Calculated properties

- In on Te's site in free-standing monolayer 2H-MoTe2: hybrid DFT (HSE06) (remark: not checked against measurements) neutral formation energy referenced to solid In and solid Te 2.38 eV
- Cr_Mo–H_ad complex in free-standing monolayer 2H-MoS2: hybrid DFT (HSE06) (remark: a hybrid suits the metal reservoir poorly; not checked against measurements) formation energy when neutral (from bcc Cr, H2 gas and bcc Mo) 2.32 eV
- freestanding MoSi2N4 monolayer with one inner N atom replaced by O: rev-vdW-DF2 (remark: depends on the cell's size; not checked against measurements) formation energy when neutral (from O2 gas and N2 gas) -0.57 eV
- As on S's site in free-standing monolayer 1T-PtS2: r2SCAN+rVV10 (remark: not checked against measurements) formation energy in the 0 charge state from solid As and α-S 1.31 eV
- Mn on W's site in free-standing monolayer 2H-WS2: hybrid DFT (HSE06) (remark: a hybrid suits the metal reservoir poorly; not checked against measurements) formation energy when neutral (from α-Mn and bcc W) 2.80 eV
- O_Se + V_Se pair on opposite faces of a free-standing 2H-MoSe2 monolayer: r2SCAN+rVV10 (remark: not checked against measurements) E_form (neutral, O2(g) and Se(s) reservoirs) 1.08 eV
- Au atom occupying the N lattice site of a freestanding h-BN single layer: rev-vdW-DF2 (remark: not checked against measurements) formation energy when neutral (from fcc Au and N2 gas) 7.54 eV
- Cl_Se–V_Se complex with both defects in the same Se plane of free-standing monolayer 2H-WSe2: hybrid DFT (HSE06) (remark: not checked against measurements) E_form (neutral, Cl2(g) and Se(s) reservoirs) 3.84 eV
- intralayer Hf interstitial in free-standing monolayer 1T-HfSe2: rev-vdW-DF2 (remark: depends on the cell's size; the same atoms are lower as another defect; not checked against measurements) ΔH_f for q = 0 with hcp Hf as the reservoir 1.64 eV, E_form of the neutral defect, Hf-rich 1.64 eV, E_form of the neutral defect, Se-rich 5.47 eV
- Pd on S's site in free-standing monolayer 1T-SnS2: hybrid DFT (HSE06) (remark: a hybrid suits the metal reservoir poorly; a lower bound, as the guest's own compounds aren't counted; not checked against measurements) formation energy at q = 0 under tin-rich conditions with face-centered cubic palladium as the Pd source 0.76 eV, formation energy at q = 0 under sulfur-rich conditions with face-centered cubic palladium as the Pd source 1.44 eV
- free-standing InSe monolayer with an C adatom: rev-vdW-DF2 (remark: the same atoms are lower as another defect; not checked against measurements) formation energy when neutral (from graphite) 5.17 eV
- an adatom of F on free-standing monolayer antimonene (buckled honeycomb): hybrid DFT (HSE06) (remark: not checked against measurements) formation energy for charge state q = 0, with F2 gas as the source -2.00 eV
- a vacancy of W in free-standing monolayer WSi2N4: r2SCAN+rVV10 (remark: not checked against measurements) defect formation energy in the neutral charge state, with the W chemical potential set by bcc W 7.55 eV
- free-standing BiOCl monolayer with C at the O site: rev-vdW-DF2 (remark: not checked against measurements) formation energy when neutral (from graphite and O2 gas) 7.46 eV
- P on S's site in free-standing monolayer WSSe (Janus 2H): r2SCAN+rVV10 (remark: not checked against measurements) formation energy when neutral (from black P and α-S) 2.01 eV
- free-standing monolayer phosphorene with an Ni adatom: r2SCAN+rVV10 (remark: not checked against measurements) defect formation energy in the neutral charge state, with the Ni chemical potential set by fcc Ni 0.89 eV